Calculated properties

Compound, Space group, Theory, Density of states N(E) averaged over approximately EF ± 0.2 eV [states/eV per atom]
hexagonal NbCuSn, P6₃/mmc, MS2, 0.906